hydrogenated amorphous silicon carbide (SiC:H) with 42% H (modelled as Si40C44H60), reaction Si-C + HCl → Si-Cl + H-C of one molecule with one Si-C bond, at one 1.95 Å bond picked as typical, with the attacked Si bonded to 1 H and 3 C, and the leaving C to 4 Si at angles of 108°, 109° and 110° to the bond | r2SCAN on r2SCAN+rVV10 geometries (remark: the same calculation in r2SCAN+rVV10 missed its lab check on reaction energies; the glass is a bond-switching model) | reaction energy (from the free gas and the empty glass, negative if favourable): 0.03 eV